First-principles data

HSE06 hybrid DFT run on corundum (Al₂O₃), Alᵢ, charge -2, spin 1/2, about C3 symmetry, nucleus: Al with 6 O at 2.00 to 2.14 Å, 2.41 Å from the atom with the most spin (remark: the state is in doubt; the isotropic part lacks core polarization) finished: isotropic ²⁷Al hyperfine coupling a = 53.8 MHz, axial ²⁷Al hyperfine coupling b (A∥ = a + 2b) = 1.76 MHz
r2SCAN on HSE06 geometries run on wurtzite AlN (P63mc), interstitial C, charge +3, spin 1/2, about C3v symmetry, nucleus: Al with 4 N at 1.86 to 2.01 Å, 2.45 Å from the atom with the most spin, mean of 3 alike (remark: this charge is never the stable one; a lower, rearranged state exists; the isotropic part lacks core polarization) finished: isotropic ²⁷Al hyperfine coupling a = 22.4 MHz, axial ²⁷Al hyperfine coupling b (A∥ = a + 2b) = -0.65 MHz
r2SCAN on HSE06 geometries run on HfO2 (Pca21), Al on Hf's site, charge 0, spin 1/2, about C1 symmetry, nucleus: Al with 6 O at 1.91 to 2.01 Å, part of the defect, 1.97 Å from the atom with the most spin (remark: a lower, rearranged state exists; the electron may be partly the host's own; the isotropic part lacks core polarization) finished: isotropic ²⁷Al hyperfine coupling a = -23.9 MHz, axial ²⁷Al hyperfine coupling b (A∥ = a + 2b) = 0.73 MHz
HSE06 hybrid DFT run on diamond cubic Si, Crᵢ–Al_{Si}, charge 0, spin 5/2, about C3v symmetry, nucleus: Al with 4 Si at 2.36 to 2.49 Å and 1 Cr at 2.51 Å, part of the defect, 2.51 Å from the atom with the most spin (remark: the isotropic part lacks core polarization) finished: isotropic ²⁷Al hyperfine coupling a = -7.76 MHz, axial ²⁷Al hyperfine coupling b (A∥ = a + 2b) = 0.17 MHz